First-principles data

r2SCAN's bands fitted to HSE06's (with spin-orbit coupling) run on Pb2Te3 (C2/c) finished: band gap of the bands used, in HSE06 with spin-orbit coupling = 0.42 eV
r2SCAN's bands fitted to HSE06's (with spin-orbit coupling) run on zircon-type TaBO4 finished: band gap of the bands used, in HSE06 with spin-orbit coupling = 5.25 eV
r2SCAN's bands fitted to HSE06's (with spin-orbit coupling) run on Ag2BeSiTe4 (I-42m) finished: band gap of the bands used, in HSE06 with spin-orbit coupling = 0.63 eV
r2SCAN's bands fitted to HSE06's (with spin-orbit coupling) run on PbCu2O2 (C2/c) finished: band gap of the bands used, in HSE06 with spin-orbit coupling = 1.72 eV
r2SCAN's bands fitted to HSE06's (with spin-orbit coupling) run on Ag2Al2Te3Se (C2) finished: band gap of the bands used, in HSE06 with spin-orbit coupling = 1.93 eV
r2SCAN's bands fitted to HSE06's (with spin-orbit coupling) run on Be2SnSiAs4 (I-4) finished: band gap of the bands used, in HSE06 with spin-orbit coupling = 1.20 eV
r2SCAN's bands fitted to HSE06's (with spin-orbit coupling) run on Ta2Ni3S8 (Pbam) finished: band gap of the bands used, in HSE06 with spin-orbit coupling = 1.08 eV
r2SCAN's bands fitted to HSE06's (with spin-orbit coupling) run on β-As2Te3 (R-3m) finished: band gap of the bands used, in HSE06 with spin-orbit coupling = 0.38 eV